Task: estimate the GW (G0W0@r²SCAN) result for ScAl$_{5}$N$_{6}$ (P-4m2, No. 115) (biaxially strained by +1.6% in the (110) plane).
Answer: calculated band gap 4.10 eV

Q: What does PBEsol give for W$_{2}$RuCu (Cmmm, No. 65) (in the W$_{2}$RuPt lattice) (remark: doubtful)?
A: The mean Fermi velocity is 4.583 10⁵ m/s.